Calculations on scandium aluminate [R3c, #161] with PBE+rVV10L (remark: doubtful) yield a conduction-band effective mass of 2.76 m0. With optB88-vdW, we obtain for a sheet of ZrTe2 [P-3m1] (1 layer) (remark: doubtful: it includes the strain energy of another functional's geometry) a heat of formation of -0.80 eV per atom. With r2SCAN meta-GGA, we obtain for GeBiSbTe4 [R3m, #160] (remark: doubtful: it includes the strain energy of another functional's geometry) a heat of formation of -0.13 eV per atom. Calculations on In substituting for Ti in TiSi5C6 [P3m1] (1 in 4) with DFT (PBE) (remark: doubtful) yield a total magnetization of the cell of 0.393 Bohr magnetons and a maximum spin magnetic moment on a single atom of 0.030 Bohr magnetons. With SCAN, we obtain for a neutral W vacancy in hexagonal WO3 [P6/mmm] (24-atom cell) (remark: doubtful: the moment doesn't fit the electron count, so bands are partly filled on this k-mesh) a total magnetization of the cell of 2.728 Bohr magnetons and a maximum spin magnetic moment on a single atom of 0.415 Bohr magnetons. Calculations on a neutral antimony monovacancy in ordered NiZnSb0.5As0.5 [P4mm, #99] (relative to the pure elements, supercell of 24 atoms) with r2SCAN meta-GGA (remark: doubtful: it includes the strain energy of another functional's geometry) yield a defect formation energy of 1.07 eV. Calculations on Li2HCl (11-20) [R-3m, #166] (d_slab = 5.0 Å) with PW91 yield a calculated band gap E_g of 3.36 eV. With DFT (PBEsol), we obtain for V2Al5 (1 0 0) [P4/mbm, #127] (d_slab = 9.0 Å) a mean distance to the closest neighbouring atom of 2.622 Å, a slab thickness between the outermost nuclei of 8.229 Å and a shortest interatomic contact of 2.584 Å. With PBE+D3(BJ), we obtain for a substitutional phosphorus impurity at the selenium site in ordered GaTe0.5Se0.5 [P63mc, #186] (1/8 substitution) (remark: doubtful: the moment doesn't fit the electron count, so bands are partly filled on this k-mesh) a total magnetization of the cell of 0.556 Bohr magnetons and a maximum spin magnetic moment on a single atom of 0.048 Bohr magnetons. Calculations on Hf substituting for Sc in Sc4Ir7Si6 [Im-3m] (1 in 8) with PET-OMAD-S (machine-learned potential) yield an energy of substitution of 0.14 eV. With DFT (PBEsol), we obtain for a neutral nitrogen monovacancy in rock salt titanium nitride [Fm-3m, #225] (supercell of 32 atoms) a mean outward relaxation of the nearest neighbours around the defect of 0.090 Å and a maximum change in position of a host atom of 0.090 Å. With r2SCAN+D4, we obtain for CaIn2P2 (11-20) [P63/mmc, #194] (d_slab = 4.0 Å) an E_vac − E_VBM of 4.24 eV.